At the ωB97M-V without VV10//ωB97X-D3(BJ) level, gaseous MnCl(CO)2 (name: dicarbonylchloromanganese) shows a net dipole moment of 4.06 D.